DFT results

compound & space group & functional & result & experiment \\
\hline
Na$_2$PdS$_2$ & Cmc2$_1$ & r²SCAN+rVV10 & mass density 3.67 g/cc; cohesive energy of the solid 3.56 eV/atom & - \\
VTeSe & P3m1 & DFT (r2SCAN) & mass density 5.80 g/cc; decomposition energy (negative if stable) 92 meV per atom; cohesive energy of the solid 3.81 eV/atom; total density of states (TDOS) at E$_F$ 0.45 per eV per atom & - \\
Mn$_4$Rh & I4/m & DFT (r2SCAN) & mass density 7.60 g/cc; decomposition energy (negative if stable) 24 meV per atom; cohesive energy of the solid 3.91 eV/atom; total density of states (TDOS) at E$_F$ 0.64 per eV per atom & - \\
Li$_2$CrO$_3$ & C2/m & DFT (r2SCAN) & mass density 3.78 g/cc; decomposition energy (negative if stable) 18 meV per atom; cohesive energy of the solid 4.79 eV/atom & - \\
Pr$_2$ScNbAs$_2$ & P$\bar{4}$m2 & DFT (r2SCAN) & mass density 6.77 g/cc; decomposition energy (negative if stable) 156 meV per atom; total density of states (TDOS) at E$_F$ 0.56 per eV per atom & - \\
NiMnSe$_2$ & Pna2$_1$ & DFT (r2SCAN) & mass density 5.06 g/cc; cohesive energy of the solid 3.80 eV/atom & - \\
Sc$_2$Co$_3$Si & P6$_3$/mmc & DFT (r2SCAN) & mass density 5.90 g/cc; decomposition energy (negative if stable) 14 meV per atom; cohesive energy of the solid 5.00 eV/atom; total density of states (TDOS) at E$_F$ 0.682 per eV per atom & - \\
Yb$_2$NiH & Cmcm & DFT (r2SCAN) & mass density 9.12 g/cc; decomposition energy (negative if stable) 37 meV per atom; cohesive energy of the solid 3.13 eV/atom; total density of states (TDOS) at E$_F$ 1.17 per eV per atom & - \\
A15 V3Ga & Pm-3n & DFT (r2SCAN) & mass density 6.62 g/cc; cohesive energy of the solid 4.46 eV/atom; total density of states (TDOS) at E$_F$ 0.85 per eV per atom & density 6.64 g/cm³ (x-ray lattice parameters) \\
defect chalcopyrite cadmium indium telluride & I$\bar{4}$ & r²SCAN+rVV10 & mass density 5.73 g/cc; decomposition energy (negative if stable) -18 meV per atom; cohesive energy of the solid 2.85 eV/atom & density 5.9 g/cm³ (defect chalcopyrite) \\
LiBeN & Pmn2$_1$ & r²SCAN+rVV10 & mass density 2.05 g/cc; decomposition energy (negative if stable) 5 meV per atom; cohesive energy of the solid 4.45 eV/atom & - \\
Co$_3$Al$_3$Cr$_2$O$_{12}$ & P2$_1$ & r²SCAN+U & mass density 4.83 g/cc; decomposition energy (negative if stable) 93 meV per atom & - \\
orthorhombic LGSe & - & r²SCAN+rVV10 & mass density 4.22 g/cc; decomposition energy (negative if stable) -73 meV per atom; cohesive energy of the solid 3.55 eV/atom & density 4.24 g/cm³ (single crystal, calculated from X-ray cell) \\
ZrGeSb & P4/nmm & DFT (PBE) & mass density 7.39 g/cc; decomposition energy (negative if stable) -13 meV per atom; cohesive energy of the solid 4.81 eV/atom; total density of states (TDOS) at E$_F$ 0.34 per eV per atom & - \\
Cs$_2$NaAlAs$_2$ & Ibam & DFT (PBE) & mass density 3.96 g/cc; decomposition energy (negative if stable) -54 meV per atom; cohesive energy of the solid 2.55 eV/atom & - \\
Al(SO$_4$)(OH) & C2/c & DFT (PBE) & mass density 2.82 g/cc; decomposition energy (negative if stable) -9 meV per atom; cohesive energy of the solid 4.85 eV/atom & - \\
RbK2Au3Sb2 & R-3m, rhombohedral & r²SCAN+rVV10 & mass density 6.88 g/cc; cohesive energy of the solid 2.98 eV/atom & - \\
β-cristobalite-type germania & I$\bar{4}$2d & DFT (PBE) & mass density 3.46 g/cc; decomposition energy (negative if stable) -389 meV per atom; cohesive energy of the solid 4.92 eV/atom & GeO2 (phase not stated): density 4.228 g/cm³ (given as specific gravity), cohesive energy 5.01 eV per atom (heats of formation) \\
Cs2PdAuO4 & Amm2 & DFT (r2SCAN) & mass density 5.39 g/cc; cohesive energy of the solid 3.45 eV/atom; total density of states (TDOS) at E$_F$ 0.371 per eV per atom & - \\
Zn$_4$Cr$_3$O$_{13}$ & P$\bar{4}$3m & r²SCAN+U & mass density 1.99 g/cc; decomposition energy (negative if stable) 94 meV per atom & - \\
NH$_3$I & R$\bar{3}$m & r²SCAN+D4 & mass density 3.04 g/cc; decomposition energy (negative if stable) 157 meV per atom & - \\
monoclinic bismuth manganite & C2/c & DFT (r2SCAN) & mass density 8.50 g/cc; cohesive energy of the solid 4.48 eV/atom; total density of states (TDOS) at E$_F$ 0.04 per eV per atom & BiMnO3 (perovskite): density 8.43 g/cm³ (from unit-cell volume) \\
Ti$_2$OsPt & I4/mmm & DFT (PBE) & mass density 13.02 g/cc; cohesive energy of the solid 6.82 eV/atom; total density of states (TDOS) at E$_F$ 1.09 per eV per atom & - \\
Li$_4$MgP$_2$ & R$\bar{3}$m & DFT (r2SCAN) & mass density 1.81 g/cc; decomposition energy (negative if stable) 76 meV per atom; cohesive energy of the solid 2.88 eV/atom & - \\